{"formula": "double perovskite NbInBa2O6", "xc": "DFT-HSE06", "calculated least direct gap [eV]": 5.21}
{"formula": "chalcopyrite MgGeAs2", "xc": "HSE06+D3", "calculated least direct gap [eV]": 1.78, "calculated band gap with spin-orbit coupling [eV]": 1.72, "density [g/cm³]": 4.33, "energy above competing phases [meV/atom]": 33}
{"formula": "triclinic Hg3Mg8CaS12", "sg": "P1", "xc": "r2SCANh", "calculated least direct gap [eV]": 2.97, "calculated band gap with spin-orbit coupling [eV]": 2.96, "density [g/cm³]": 3.53, "energy above competing phases [meV/atom]": 63}
{"formula": "cubic antiperovskite Li3OBr", "xc": "DFT-HSE06", "calculated least direct gap [eV]": 5.90}
{"formula": "alpha-quartz-type GaAsO4", "xc": "DFT-r2SCAN", "calculated least direct gap [eV]": 4.10}
{"formula": "rhombohedral GaScZn3O6", "sg": "R3m", "xc": "DFT-HSE06", "calculated least direct gap [eV]": 3.39, "density [g/cm³]": 5.32, "energy above competing phases [meV/atom]": 22}
{"formula": "orthorhombic ordered Hg0.6Zn0.4Te0.2Se0.8", "sg": "Imm2", "xc": "DFT-HSE06", "calculated least direct gap [eV]": 0.27, "calculated band gap with spin-orbit coupling [eV]": 0.20}
{"formula": "CaGa2O4", "sg": "Pna21", "xc": "DFT-HSE06", "calculated least direct gap [eV]": 4.86, "calculated band gap with spin-orbit coupling [eV]": 4.85, "density [g/cm³]": 4.39, "energy above competing phases [meV/atom]": 1}